DFT (r2SCAN) predicts that CsRbNiCl5 [Imm2] has a G_H of 6.63 GPa, an E_Hill of 17.09 GPa, a largest local magnetic moment (spin contribution) of 0.837 μB, an E_mix (ref. Cs2NiCl5 and Rb2NiCl5, both I4mm) of 4.246 meV atom⁻¹, a ν_H of 0.289 and a polycrystalline longitudinal sound velocity of 2.719 km s⁻¹. DFT (r2SCAN) gives AgSnCrSe3 [Cmcm] a volume of 23.7 Å^3/atom. DFT (r2SCAN) predicts that substitutional chromium on the molybdenum site (next to 4 Mo and 4 Nb) in Nb2WMo4 [R3m, rhombohedral] (1/16 substitution) has an a-axis lattice constant of 4.500 angstrom, a unit-cell parameter c of 19.31 angstrom, an avg. dopant–NN distance (8 neighbors) of 2.724 angstrom and a change in average atomic volume of -0.784 %. hybrid DFT (HSE06) predicts that a slab cut parallel to the (10-10) plane of Zr3Mn3Ge2Si (with a thickness of about 11 Å, orientation given in the ordered crystal's own axes) has a magnetic moment of 0.98 μB/atom. MEAM (force field) predicts that Mg3Y2 [P4/mmm, tetragonal] (remark: without LO-TO splitting) has a highest optical phonon frequency at Γ of 236 1/cm. DFT (r2SCAN) gives a (10-10)-oriented Ti2ZnAl3 surface [P63/mmc, hexagonal] (8.9 Å thick layer) a density of states N(E) averaged over approximately E_F ± 0.2 eV of 0.801 states/eV per atom. r²SCAN+rVV10 predicts that a neutral In vacancy in Mg3NiIn3Ge2 [P31m] (27-atom cell) has a density of states N(E) averaged over approximately E_F ± 0.4 eV of 0.318 states/eV per atom. HSE06+D3(BJ) gives a sheet of 4Hb-TaS2 [P63/mmc] (3 layers) a calculated energy band gap of 0.00 eV. hybrid DFT (HSE06) gives the (001) surface of Pt8In [I4/mmm] (7.9 Å film) (remark: doubtful: it includes the strain energy of another functional's geometry) a surface energy σ of 1.85 J/m². MGGAC gives PtZn3 [Pm-3m, cubic] a density of states N(E) averaged over approximately E_F ± 0.4 eV of 0.270 states/eV per atom. DFT (r2SCAN) gives a (111)-oriented Pd2Ni6N surface [Fm-3m, cubic] (16.9 Å thick layer) a surface energy σ of 1.91 J/m². hybrid DFT (HSE06) gives Ta2Ni2GeSi [Pmc21, orthorhombic] a calculated energy band gap of 0.00 eV.